DFT results

Task: estimate the RPBE//r2SCAN+rVV10 result for tetrakis(dimethylamido)titanium adsorbed on bare Mo(110) surface (1.12 nm² cell) (remark: not checked against measurements).
Answer: adsorption energy of the intact molecule, negative when bound 0.04 eV

Q: What does ωB97M-V//r2SCAN+rVV10 give for Si2H6 adsorbed on amorphous SiO$_{2}$ with 4.1 OH/nm² (1.45 nm² cell) (remark: not checked against measurements; one patch of a glass that a learned potential made; the slab has a lower form)?
A: The adsorption energy of the intact molecule, negative when bound is -0.56 eV.

Q: What does rev-vdW-DF2//r2SCAN+rVV10 give for MoCl5 adsorbed on a full inhibitor layer of acetylacetone (enol) (bound by Hacac → C5H7O2* + H*; 2.6 per nm²), less one molecule per cell, on bare C54 TiSi$_{2}$(001) surface (1.57 nm² cell) (remark: not checked against measurements; includes a rearrangement of the surface; the slab has a lower form)?
A: The adsorption energy of the intact molecule, negative when bound is -5.26 eV.

Task: estimate the r2SCAN+rVV10 result for PCl3 adsorbed on Si0.5Ge0.5(100)-(2×1), with one Cl on each dimer atom (1.22 nm² cell) (remark: not checked against measurements; one random arrangement of the alloy).
Answer: adsorption energy of the intact molecule, negative when bound -0.31 eV

Task: estimate the optB88-vdW//r2SCAN+rVV10 result for tricarbonyl(trimethylenemethane)ruthenium adsorbed on amorphous Al$_{2}$O$_{3}$ with 7.2 OH/nm² (1.11 nm² cell) (remark: not checked against measurements; one patch of a glass that a learned potential made; the slab has a lower form).
Answer: adsorption energy of the intact molecule, negative when bound -0.90 eV

Q: What does r2SCAN+rVV10 give for MoO2Cl2 adsorbed on a full inhibitor layer of CF3COOH (bound by CF3COOH → C2O2F3* + ½ H2; 5.6 per nm²) on clean TiN(100) (1.78 nm² cell) (remark: not checked against measurements)?
A: The adsorption energy of the intact molecule, negative when bound is -0.30 eV.

Task: estimate the rev-vdW-DF2//r2SCAN+rVV10 result for CF3COOH adsorbed on a-Si$_{3}$N$_{4}$ with 4.3 NH$_{2}$/nm² and 4.3 NH/nm² (1.16 nm² cell) (remark: not checked against measurements; one patch of a glass that a learned potential made; the slab has a lower form).
Answer: adsorption energy of the intact molecule, negative when bound -0.85 eV

Task: estimate the optB88-vdW//r2SCAN+rVV10 result for TiCl4 adsorbed on disordered RuO2 layer on Ru(0001), with 3.8 OH per nm² (a model of ruthenium's native oxide) (1.57 nm² cell) (remark: not checked against measurements; a structure isn't fully relaxed; its electronic state is in doubt; one patch of a glass that a learned potential made; the reference surface relaxed to a lower form).
Answer: adsorption energy of the intact molecule, negative when bound -2.15 eV

Task: estimate the rev-vdW-DF2//r2SCAN+rVV10 result for (cyclopentadienyl)trimethoxohafnium adsorbed on a full inhibitor layer of acetic acid (bound by AcOH → C2H3O2* + ½ H2; 7.4 per nm²), less one molecule per cell, on bare W(110) surface (1.48 nm² cell) (remark: not checked against measurements).
Answer: adsorption energy of the intact molecule, negative when bound -0.20 eV

Q: What does optB88-vdW//r2SCAN+rVV10 give for FC6H4NH2 adsorbed on bare Cu(111) surface (0.88 nm² cell) (remark: not checked against measurements)?
A: The adsorption energy of the intact molecule, negative when bound is -0.99 eV.

Q: What does optB88-vdW//r2SCAN+rVV10 give for MoCl5 adsorbed on a full inhibitor layer of aniline (bound by aniline → C6H6N* + ½ H2; 1.9 per nm²) on bare Ru(0001) (1.57 nm² cell) (remark: not checked against measurements; the inhibitors move aside, over an unknown barrier)?
A: The adsorption energy of the intact molecule, negative when bound is -4.08 eV.

Q: What does optB88-vdW//r2SCAN+rVV10 give for tricarbonyl(trimethylenemethane)ruthenium adsorbed on a full inhibitor layer of acetylacetone (enol) (bound by Hacac → C5H7O2* + ½ H2; 2.7 per nm²), less one molecule per cell, on bare Co(0001) (1.47 nm² cell) (remark: not checked against measurements; the inhibitors move aside, over an unknown barrier)?
A: The adsorption energy of the intact molecule, negative when bound is -2.30 eV.

Q: What does HSE06-D3(BJ)//r2SCAN+rVV10 give for HfI4 adsorbed on a full inhibitor layer of acetylacetone (enol) (bound by Hacac + OH* → C5H7O2* + H2O; 3.3 per nm²), less one molecule per cell, on amorphous HfO$_{2}$ with 6.7 OH/nm² (1.19 nm² cell) (remark: not checked against measurements; includes a rearrangement of the surface; one patch of a glass that a learned potential made)?
A: The adsorption energy of the intact molecule, negative when bound is -2.11 eV.

Q: What does optB88-vdW//r2SCAN+rVV10 give for bis(ethylcyclopentadienyl)ruthenium adsorbed on a full inhibitor layer of butanethiol (bound by BuSH + OH* → C4H9S* + H2O; 3.0 per nm²), less one molecule per cell, on hydroxylated m-ZrO$_{2}$($\bar{1}$11) surface (4.5 bridging OH/nm²) (1.33 nm² cell) (remark: not checked against measurements; includes a rearrangement of the surface)?
A: The adsorption energy of the intact molecule, negative when bound is -1.34 eV.

Q: What does r2SCAN+rVV10 give for MoO2Cl2 adsorbed on a full inhibitor layer of (dimethylamino)trimethylsilane (bound by SiMe3(NMe2) + H* → SiC3H9* + C2H7N; 2.7 per nm²) on amorphous MoO3 with 4.1 OH per nm² (a model of molybdenum's native oxide) (1.46 nm² cell) (remark: not checked against measurements; a surface atom is drawn up, over an unknown barrier; one patch of a glass that a learned potential made)?
A: The adsorption energy of the intact molecule, negative when bound is -0.52 eV.

Task: estimate the r2SCAN+rVV10 result for B2H6 adsorbed on Si(100)-(2×1):Cl with one Cl per dimer atom (1.18 nm² cell) (remark: not checked against measurements).
Answer: adsorption energy of the intact molecule, negative when bound -0.19 eV

Task: estimate the rev-vdW-DF2//r2SCAN+rVV10 result for tetrakis(dimethylamido)hafnium adsorbed on a full inhibitor layer of acetylacetone (enol) (bound by Hacac → C5H7O2* + ½ H2; 2.4 per nm²), less one molecule per cell, on bare Pt(111) (1.67 nm² cell) (remark: not checked against measurements).
Answer: adsorption energy of the intact molecule, negative when bound -1.04 eV

Q: What does rev-vdW-DF2//r2SCAN+rVV10 give for HfCl4 adsorbed on a full inhibitor layer of bis(dimethylamino)dimethylsilane (bound by SiMe2(NMe2)2 + H* → SiC4H12N* + C2H7N; 1.4 per nm²) on Cu2O(100) with 5.6 bridging OH per nm² (a model of copper's native oxide) (1.43 nm² cell) (remark: not checked against measurements)?
A: The adsorption energy of the intact molecule, negative when bound is -1.21 eV.